Computed values

| Compound | Symmetry | System | Theory | Result | observed |
|---|---|---|---|---|---|
| Cu3Sn | Pm-3m | - | DFT (PBEsol) | calculated band gap 0.00 eV | Cu3Sn (phase not stated): band gap = 0 eV (a metal, no gap) |
| Mg6Zn2N | Fm-3m | - | PET-OMat-S (machine-learned potential) | shear modulus (Hill average) 36.40 GPa; Young's modulus (Hill average) 88.77 GPa; elastic constant C11 87.85 GPa; elastic constant C12 35.13 GPa; elastic constant C44 45.19 GPa; Poisson's ratio (Hill average) 0.219 | - |
| RuPt | P4/nmm | - | WC | density of states within about 0.2 eV of the Fermi level 0.876 states/eV per atom; mean Fermi velocity 5.275 10⁵ m/s | - |
| BeCdO2 | I-42d | under 6 GPa pressure | r2SCAN+D3(BJ)-ATM | calculated band gap 2.08 eV | - |
| Sc2CF2 | P-3m1 | - | rVV10 | shear modulus (Hill average) 58.96 GPa; Young's modulus (Hill average) 142.4 GPa; elastic constant C11 255.2 GPa; elastic constant C12 73.10 GPa; elastic constant C13 56.76 GPa | - |
| WCo4Al3 | I4/mmm | - | SevenNet-l3i5 (machine-learned potential) | formation energy -0.45 eV/atom | - |
| Ta3Ru | Immm | - | hybrid DFT (HSE06) | density of states within about 0.2 eV of the Fermi level 0.363 states/eV per atom; mean Fermi velocity 6.358 10⁵ m/s | - |
| CaAl2As2 | R-3m | - | hybrid DFT (HSE06) | calculated band gap 0.76 eV | - |